DFT results

| compound | functional | remark | electron barrier [eV] | hole barrier [eV] |
|---|---|---|---|---|
| I4/mcm Ir3Si(001) on P4/nmm CaHCl(001) | r2SCAN+rVV10 with HSE06 band edges | this method failed a lab check: a barrier's change between two metals on one substrate | 2.20 | 2.73 |